PBE0-D3(BJ)//ωB97X-D3(BJ) gives gaseous WCp(CO)2⁺ (singlet, cation of: dicarbonyl(cyclopentadienyl)tungsten) (remark: a ground state's spin is unsure) a relative electronic energy of the triplet (singlet = 0) of 0.01 eV and an E_elec(quintet) − E_elec(singlet) of 0.40 eV.
ωB97M-V//ωB97X-D3(BJ) predicts that gaseous Ta(NtBu)⁺ (singlet, cation of: (tert-butylimido)tantalum) (remark: a ground state's spin is unsure; spin-contaminated) has a relative electronic energy of the triplet (singlet = 0) of 0.16 eV.
B2GP-PLYP-D3(BJ)//ωB97X-D3(BJ) predicts that gaseous RuMe3⁻ (singlet, anion of: trimethylruthenium) has a relative electronic energy of the triplet (singlet = 0) of 0.59 eV.
B2GP-PLYP-D3(BJ)//ωB97X-D3(BJ) gives gaseous Ni(iPr-amd)⁻ (singlet, rearranged, anion of: (N,N'-diisopropylacetamidinato)nickel) (remark: lacks the spin-orbit correction) a relative electronic energy of the triplet (singlet = 0) of 0.05 eV.
B2GP-PLYP-D3(BJ)//ωB97X-D3(BJ) gives gaseous RuHCl3 (name: trichlorohydridoruthenium) (remark: a ground state's spin is unsure) a relative electronic energy of the triplet (singlet = 0) of 0.13 eV.
ωB97M-V//ωB97X-D3(BJ) gives gaseous OsMe3⁻ (singlet, anion of: trimethylosmium) a relative electronic energy of the triplet (singlet = 0) of 0.17 eV.
B2GP-PLYP-D3(BJ)//ωB97X-D3(BJ) gives gaseous TiF2(OH)⁻ (singlet, anion of: difluoro(hydroxo)titanium) a relative electronic energy of the triplet (singlet = 0) of 0.07 eV.
B2GP-PLYP-D3(BJ)//ωB97X-D3(BJ) predicts that gaseous TaCl3(OiPr)⁻ (singlet, anion of: trichloro(isopropoxo)tantalum) has a relative electronic energy of the triplet (singlet = 0) of 0.21 eV.
PBE0-D3(BJ)//ωB97X-D3(BJ) predicts that gaseous RhI3 (name: rhodium triiodide) (remark: a ground state's spin is unsure) has a relative electronic energy of the triplet (singlet = 0) of 0.11 eV.
r2SCAN-D4//ωB97X-D3(BJ) predicts that gaseous Ru(CO)2 (name: dicarbonylruthenium) has a relative electronic energy of the triplet (singlet = 0) of 0.15 eV.
B2GP-PLYP-D3(BJ)//ωB97X-D3(BJ) gives gaseous Rh(NH2)2⁺ (singlet, cation of: diamidorhodium) (remark: a ground state's spin is unsure) a relative electronic energy of the triplet (singlet = 0) of -0.15 eV and an E_elec(quintet) − E_elec(singlet) of 0.30 eV.
B2GP-PLYP-D3(BJ)//ωB97X-D3(BJ) predicts that gaseous Ni(acac)2 (name: bis(acetylacetonato)nickel) (remark: a ground state's spin is unsure) has a relative electronic energy of the triplet (singlet = 0) of -0.16 eV.
ωB97M-V//ωB97X-D3(BJ) gives gaseous Ru(CO)3 (name: tricarbonylruthenium) a relative electronic energy of the triplet (singlet = 0) of 0.30 eV.
PBE0-D3(BJ)//ωB97X-D3(BJ) predicts that gaseous SnCl(NMe2)2⁺ (singlet, cation of: chlorobis(dimethylamido)tin) (remark: a ground state's spin is unsure) has a relative electronic energy of the triplet (singlet = 0) of -0.10 eV.
r2SCAN-D4//ωB97X-D3(BJ) predicts that gaseous Rh(OH)3 (name: trihydroxorhodium) has a relative electronic energy of the triplet (singlet = 0) of 0.41 eV.
r2SCAN-D4//ωB97X-D3(BJ) gives gaseous MoCl5(SMe2)⁺ (singlet, cation of: pentachloro(dimethyl sulfide)molybdenum) (remark: a ground state's spin is unsure) a relative electronic energy of the triplet (singlet = 0) of 0.36 eV.